We ran r2SCAN+rVV10 on a Mo atom (bonded to 6 F, and to O of the surface) of intact adsorbed MoF6 on bare hexagonal La2O3(0001) (coverage 0.83 per nm²) (remark: partly dissociated, with a bond stretched by over 18%; at best metastable, as a reacted form is lower; a bond of the surface opens) and found that its Mo-F bond length (min) is 1.84 Å, its d_max(Mo–F) is 2.16 Å, its Mo(adsorbate)-O(surface) bond distance is 1.74 Å and its height relative to the topmost heavy atom of the surface before adsorption is 2.3 Å.